Calculated properties

| Compound | Space group | System | Theory | Substitutional energy [eV] |
|---|---|---|---|---|
| Ni3AgCu4 | Pmm2 | In substituting for Ag, 1 in 4 | DFT (PBEsol) | -0.57 |